According to r²SCAN+rVV10, YTlCs2Cl6 (space group P2_1/c, No. 14) has a calculated smallest direct gap including spin–orbit coupling (SOC) of 4.29 eV.